DFT results

Task: estimate the r2SCAN result for a neutral missing germanium atom in orthorhombic Ti3Pt3GeSi2 (space group Imm2) (36 atoms per supercell).
Answer: average nearest-neighbor outward relaxation at the defect site 0.009 Å and max. displacement of host atoms 0.040 Å

Q: What does r2SCAN give for a neutral missing beryllium atom in tetragonal BeZnTe2 (space group P-4m2) (32 atoms per supercell)?
A: The average nearest-neighbor outward relaxation at the defect site is -0.002 Å and the max. displacement of host atoms is 0.070 Å.

Task: estimate the r2SCAN+D3(BJ) result for a neutral missing selenium atom in rhombohedral Te2Se (space group R3m) (48 atoms per supercell).
Answer: average nearest-neighbor outward relaxation at the defect site -0.062 Å and max. displacement of host atoms 0.304 Å

Task: estimate the PBEsol result for a neutral missing arsenic atom in tetragonal Ba4As (space group I4/m) (25 atoms per supercell).
Answer: average nearest-neighbor outward relaxation at the defect site 0.159 Å and max. displacement of host atoms 0.164 Å

Q: What does r2SCAN give for neutral tin on the gallium site (site 1 of 2) in tetragonal ZnGa2SnN4 (space group I-4) (40 atoms per supercell)?
A: The average nearest-neighbor outward relaxation at the defect site is 0.109 Å and the max. displacement of host atoms is 0.110 Å.

Task: estimate the r2SCAN result for neutral zirconium on the hafnium site in tetragonal ordered Hf0.5Zr0.5O2 (space group I41/amd) (24 atoms per supercell).
Answer: average nearest-neighbor outward relaxation at the defect site 0.015 Å and max. displacement of host atoms 0.015 Å

Task: estimate the r2SCAN+D3(BJ) result for a neutral missing tellurium atom (site 1 of 3) in trigonal ordered Ga0.5Al0.5Te0.375Se0.625 (space group P3m1) (48 atoms per supercell).
Answer: average nearest-neighbor outward relaxation at the defect site -0.474 Å and max. displacement of host atoms 0.492 Å

Q: What does r2SCAN give for a neutral Mo vacancy (site 1 of 2) in Ta5Mo3 (space group P4/mmm) (32-atom cell)?
A: The average nearest-neighbor outward relaxation at the defect site is -0.014 Å and the max. displacement of host atoms is 0.019 Å.

Q: What does r2SCAN give for a neutral S vacancy in V4AuC2S (space group P-6m2) (32-atom cell)?
A: The average nearest-neighbor outward relaxation at the defect site is 0.041 Å and the max. displacement of host atoms is 0.046 Å.

Task: estimate the r2SCAN result for neutral tantalum on the tungsten site in trigonal Ta2WCN2 (space group P3m1) (24 atoms per supercell).
Answer: average nearest-neighbor outward relaxation at the defect site 0.025 Å and max. displacement of host atoms 0.031 Å

Task: estimate the r2SCAN result for a neutral missing oxygen atom (4-fold site) in monoclinic Sr2ScTiO6 (space group C2/m) (30 atoms per supercell).
Answer: average nearest-neighbor outward relaxation at the defect site 0.156 Å and max. displacement of host atoms 0.519 Å

Task: estimate the r2SCAN result for a neutral Ir vacancy (next to 11 Ir and 1 Nb) in NbIr8 (space group I4/mmm) (27-atom cell).
Answer: average nearest-neighbor outward relaxation at the defect site 0.002 Å and max. displacement of host atoms 0.048 Å

Task: estimate the r2SCAN result for a neutral missing lanthanum atom in hexagonal Ca2La3Sn3 (space group P63/mcm) (32 atoms per supercell).
Answer: average nearest-neighbor outward relaxation at the defect site 0.049 Å and max. displacement of host atoms 0.315 Å

Task: estimate the r2SCAN result for a neutral Pd vacancy in BaSr3Pd (space group Pm-3m) (35-atom cell).
Answer: average nearest-neighbor outward relaxation at the defect site 0.082 Å and max. displacement of host atoms 0.082 Å

Q: What does r2SCAN give for a neutral Sb vacancy in Pd6AuSb2 (space group C2/m) (36-atom cell)?
A: The average nearest-neighbor outward relaxation at the defect site is -0.058 Å and the max. displacement of host atoms is 0.525 Å.

Task: estimate the r2SCAN result for neutral phosphorus on the gallium site (site 4 of 5) in triclinic Ga5AlPSb5 (space group P1) (24 atoms per supercell).
Answer: average nearest-neighbor outward relaxation at the defect site -0.003 Å and max. displacement of host atoms 0.081 Å

Task: estimate the r2SCAN+D3(BJ) result for a neutral missing sulfur atom (site 3 of 3) in trigonal ordered In0.875Ga0.125Se0.625S0.375 (space group P3m1) (48 atoms per supercell).
Answer: average nearest-neighbor outward relaxation at the defect site -0.348 Å and max. displacement of host atoms 0.349 Å

Q: What does r2SCAN give for a neutral Al vacancy in GaAl2As2Sb (space group Imm2) (30-atom cell)?
A: The average nearest-neighbor outward relaxation at the defect site is -0.157 Å and the max. displacement of host atoms is 0.282 Å.

Q: What does HSE06 give for a neutral Ge vacancy in YScGe2O7 (space group C2) (33-atom cell)?
A: The average nearest-neighbor outward relaxation at the defect site is 0.218 Å and the max. displacement of host atoms is 0.525 Å.

Q: What does r2SCAN give for neutral zinc on the silicon site in trigonal ordered Sr0.5Ca0.5ZnSi (space group P-3m1) (24 atoms per supercell)?
A: The average nearest-neighbor outward relaxation at the defect site is 0.024 Å and the max. displacement of host atoms is 0.062 Å.

Task: estimate the r2SCAN+D3(BJ) result for a neutral missing selenium atom (site 6 of 8) in trigonal ordered Hf0.5Zr0.25Ti0.25Se2 (space group P3m1) (36 atoms per supercell).
Answer: average nearest-neighbor outward relaxation at the defect site 0.303 Å and max. displacement of host atoms 0.328 Å

Q: What does r2SCAN give for a neutral missing aluminum atom (next to 12 Al) in cubic TaAl7 (space group Fm-3m) (64 atoms per supercell)?
A: The average nearest-neighbor outward relaxation at the defect site is 0.012 Å and the max. displacement of host atoms is 0.079 Å.

Task: estimate the r2SCAN result for a neutral missing antimony atom (next to 10 Ti) in monoclinic Ti10CuSb5 (space group C2) (32 atoms per supercell).
Answer: average nearest-neighbor outward relaxation at the defect site -0.201 Å and max. displacement of host atoms 1.192 Å

Q: What does r2SCAN+D3(BJ) give for a neutral S vacancy (site 1 of 4) in Ti2WMoS8 (space group Imm2) (24-atom cell)?
A: The average nearest-neighbor outward relaxation at the defect site is -0.020 Å and the max. displacement of host atoms is 0.049 Å.

Q: What does PBEsol give for a neutral Al vacancy (site 4 of 5) in NiAg4Al5 (space group Pm) (40-atom cell)?
A: The average nearest-neighbor outward relaxation at the defect site is -0.052 Å and the max. displacement of host atoms is 0.264 Å.

Q: What does r2SCAN give for a neutral Si-on-Co antisite in Cu2CoSiO5 (space group C2/m) (36-atom cell)?
A: The average nearest-neighbor outward relaxation at the defect site is -0.309 Å and the max. displacement of host atoms is 0.433 Å.

Task: estimate the r2SCAN result for a neutral missing selenium atom (4-fold site) in monoclinic CsGaSe2 (space group C2) (32 atoms per supercell).
Answer: average nearest-neighbor outward relaxation at the defect site -0.215 Å and max. displacement of host atoms 0.622 Å

Q: What does r2SCAN give for a neutral missing barium atom in tetragonal Ba2TiRuO6 (space group I4/mmm) (30 atoms per supercell)?
A: The average nearest-neighbor outward relaxation at the defect site is 0.022 Å and the max. displacement of host atoms is 0.156 Å.

Q: What does r2SCAN give for a neutral Zr vacancy in ZrCu4Zn (space group F-43m) (24-atom cell)?
A: The average nearest-neighbor outward relaxation at the defect site is -0.045 Å and the max. displacement of host atoms is 0.197 Å.

Q: What does r2SCAN give for a neutral Cd-on-Te antisite (site 4 of 4) in CdHg3Te4 (space group R3m) (32-atom cell)?
A: The average nearest-neighbor outward relaxation at the defect site is -0.008 Å and the max. displacement of host atoms is 0.235 Å.

Q: What does r2SCAN give for neutral carbon on the nitrogen site (site 1 of 2) in monoclinic Zr4Nb2C3N3 (space group C2/m) (36 atoms per supercell)?
A: The average nearest-neighbor outward relaxation at the defect site is -0.026 Å and the max. displacement of host atoms is 0.082 Å.

Task: estimate the r2SCAN result for neutral gold on the platinum site in orthorhombic PtAu4Ag (space group Cmmm) (36 atoms per supercell).
Answer: average nearest-neighbor outward relaxation at the defect site 0.018 Å and max. displacement of host atoms 0.035 Å